Task: estimate the B1WC result for Cd₅ZnS₄TeSe in Pm (remark: doubtful: it includes the strain energy of another functional's geometry).
Answer: Cd₅ZnS₄Se₂–Cd₅ZnS₄Te₂ mixing energy (Pmm2 endmembers as reference) 0.664 meV atom⁻¹